Simulation summary

Zr<sub>3</sub>Ta<sub>5</sub>N<sub>8</sub> in Amm2, orthorhombic
functional: DFT-PBEsol
lowest optical phonon frequency at Γ (imaginary shown as negative): 114.8 cm^-1

K3TaSeTe3 in R3m
functional: PET-OMat-S (machine-learned potential)
lowest optical phonon frequency at Γ (imaginary shown as negative): 42.13 cm^-1